DFT results

Compound; Symmetry; System; Theory; Remark; Result
Au4Ag5Sn3; P3m1; +2.4% biaxial strain in the (0001) plane, other dimensions held; PET-OMat-S (machine-learned potential); -; "E(ε) − E(0) 11.45 meV/atom; average in-plane stress (σxx + σyy)/2 (tensile > 0) 3.619 GPa"
ordered AlP0.6As0.4; #119; ε_biax = -2.25% in the (110) plane, all other strains zero; GGA-PBEsol; -; "E(ε) − E(0) 12.80 meV/atom; average in-plane stress (σxx + σyy)/2 (tensile > 0) -4.464 GPa"
Hf4N3; #139; (001)-plane biaxial strain: +0.5%; SevenNet-l3i5 (machine-learned potential); -; "E(ε) − E(0) 0.853 meV/atom; average in-plane stress (σxx + σyy)/2 (tensile > 0) 2.028 GPa"
tetragonal BaTiO3; #99; -3% [001] uniaxial strain, lateral dimensions fixed; vdW-DF-C09; doubtful; "E(ε) − E(0) 7.495 meV/atom; uniaxial normal stress (compression negative) -7.393 GPa"
ordered Ta0.25Nb0.75O2; #65; (001)-plane biaxial strain: +2%; GGA-PBE; doubtful; E(ε) − E(0) 8.971 meV/atom
GeBi2I2; #166; (0001)-plane biaxial strain: +2.4%; r2SCAN+rVV10; -; "E(ε) − E(0) 8.351 meV/atom; average in-plane stress (σxx + σyy)/2 (tensile > 0) 1.621 GPa"
wurtzite AlSb; -; (0001)-plane biaxial strain: -0.5%; GGA-PBE; -; "E(ε) − E(0) 0.572 meV/atom; average in-plane stress (σxx + σyy)/2 (tensile > 0) -0.579 GPa"
anti-rutile Ti2N; -; (001)-plane biaxial strain: -1%; PET-OMat-S (machine-learned potential); -; "E(ε) − E(0) 3.697 meV/atom; average in-plane stress (σxx + σyy)/2 (tensile > 0) -4.841 GPa"
AlN; -; (0001)-plane biaxial strain: +1.5%; SevenNet-l3i5 (machine-learned potential); -; "E(ε) − E(0) 6.304 meV/atom; average in-plane stress (σxx + σyy)/2 (tensile > 0) 6.172 GPa"
HfZr2NbO8; #25; ε_[100] = +3%, uniaxial; GGA-PBEsol; -; "E(ε) − E(0) 7.504 meV/atom; uniaxial normal stress (compression negative) 7.531 GPa"
La3In4Cl; #140; (100)-plane biaxial strain: -1.5%; PET-OMat-S (machine-learned potential); -; "E(ε) − E(0) 4.627 meV/atom; average in-plane stress (σxx + σyy)/2 (tensile > 0) -1.744 GPa"
ordered Ge0.625Si0.375; #25; ε_[100] = +1.5%, uniaxial; Tersoff (force field); -; "E(ε) − E(0) 2.204 meV/atom; uniaxial normal stress (compression negative) 2.178 GPa"
ordered Ba0.5Sr0.5ZrO3; #123; (001)-plane biaxial strain: -4.5%; SevenNet-0 (machine-learned potential); -; "E(ε) − E(0) 74.13 meV/atom; average in-plane stress (σxx + σyy)/2 (tensile > 0) -19.09 GPa"
InGa2N2Sb; Imm2; -1% biaxial strain in the (001) plane; GGA-PBEsol; doubtful; E(ε) − E(0) 1.716 meV/atom
PtNi3Si4; #6; ε_biax = +1.5% in the (001) plane, all other strains zero; PET-MAD-S 1.6 (machine-learned potential); -; "E(ε) − E(0) 6.693 meV/atom; average in-plane stress (σxx + σyy)/2 (tensile > 0) 5.405 GPa"
Ge4Si3; #160; ε_biax = -3.6% in the (0001) plane, all other strains zero; GGA-PBEsol; -; "E(ε) − E(0) 39.94 meV/atom; average in-plane stress (σxx + σyy)/2 (tensile > 0) -8.776 GPa"
zircon-type ZrSiO4; -; ε_[001] = +1.5%, uniaxial; PET-OMat-S (machine-learned potential); -; "E(ε) − E(0) 2.580 meV/atom; uniaxial normal stress (compression negative) 4.848 GPa"
ScTaO4; #36; (001)-plane biaxial strain: +3%; SevenNet-l3i5 (machine-learned potential); -; "E(ε) − E(0) 21.56 meV/atom; average in-plane stress (σxx + σyy)/2 (tensile > 0) 8.536 GPa"
ordered MoS0.25Se0.25Te1.5; #6; +1% [010] uniaxial strain, lateral dimensions fixed; MACE-MPA-0+D3(BJ) (machine-learned potential); -; "E(ε) − E(0) 0.852 meV/atom; uniaxial normal stress (compression negative) 1.157 GPa"
alpha-cristobalite GeO2; #92; ε_biax = -2.4% in the (001) plane, all other strains zero; PET-MAD-S 1.6 (machine-learned potential); -; "E(ε) − E(0) 2.599 meV/atom; average in-plane stress (σxx + σyy)/2 (tensile > 0) -1.257 GPa"
Li4NbO4; #87; (001)-plane biaxial strain: +1%; PET-OMAD-S (machine-learned potential); -; "E(ε) − E(0) 1.159 meV/atom; average in-plane stress (σxx + σyy)/2 (tensile > 0) 1.654 GPa"
ordered Mg0.5Zn0.5O; #8; ε_[010] = +2.4%, uniaxial; SevenNet-0 (machine-learned potential); -; "E(ε) − E(0) 2.471 meV/atom; uniaxial normal stress (compression negative) 2.642 GPa"
ordered Cd0.5Zn0.5S; #156; (0001)-plane biaxial strain: -1.5%; r²SCAN; -; "E(ε) − E(0) 3.651 meV/atom; average in-plane stress (σxx + σyy)/2 (tensile > 0) -1.774 GPa"
FeWN2; #187; sheared by +2.25% between the [11-20] and [0001] axes; SevenNet-l3i5 (machine-learned potential); -; "E(ε) − E(0) 0.481 meV/atom; shear stress component 0.659 GPa"
ordered W0.25Mo0.75S1.75Se0.25; #156; ε_[1-100] = -1.5%, uniaxial; PET-MAD-S 1.6+D3(BJ) (machine-learned potential); -; "E(ε) − E(0) 2.468 meV/atom; uniaxial normal stress (compression negative) -3.100 GPa"
C; -; two-dimensional (2D) nanosheet, +1% in-plane biaxial strain; LCBOP (force field); -; "E(ε) − E(0) 6.353 meV/atom; average in-plane stress (tensile positive) 3.772 N/m"
MgY2Ge2; #127; (100)-plane biaxial strain: -3%; SevenNet-0 (machine-learned potential); -; "E(ε) − E(0) 12.60 meV/atom; average in-plane stress (σxx + σyy)/2 (tensile > 0) -3.058 GPa"
Hg2OI; #15; +1.6% [100] uniaxial strain, lateral dimensions fixed; PET-MAD-S 1.6+D3(BJ) (machine-learned potential); -; "E(ε) − E(0) 2.191 meV/atom; uniaxial normal stress (compression negative) 1.712 GPa"
ordered Ge0.25Si0.75; #10; ε_[100] = -1%, uniaxial; GGA-PBE; -; "E(ε) − E(0) 1.248 meV/atom; uniaxial normal stress (compression negative) -1.868 GPa"
BaSnS2; #14; ε_biax = +3% in the (010) plane, all other strains zero; DFT-LDA; doubtful; E(ε) − E(0) 13.99 meV/atom
PdAuSn8; #21; ε_biax = +1.5% in the (001) plane, all other strains zero; PET-OMat-S (machine-learned potential); -; "E(ε) − E(0) 3.787 meV/atom; average in-plane stress (σxx + σyy)/2 (tensile > 0) 1.531 GPa"
CdZn3S4; P3m1; +1.2% uniaxial strain along [1-100]; Stillinger-Weber (force field); -; "E(ε) − E(0) 0.911 meV/atom; uniaxial normal stress (compression negative) 1.178 GPa"